DFT results

Q: What does r2SCAN give for AgSnBi₂Te₄ (#10) (at 2 GPa) (remark: doubtful)?
A: The density of states N(E) averaged over approximately E_F ± 0.2 eV is 0.555 states/eV per atom.

Q: What does r2SCAN give for Ti4C3Bi (R-3m)?
A: The density of states N(E) averaged over approximately E_F ± 0.2 eV is 0.677 states/eV per atom.